Calculated properties

DFT (r2SCAN) predicts that La3AlO6 in #8 has a mean distance d_avg of the 7 nearest atoms from the Al site of 2.315 angstrom.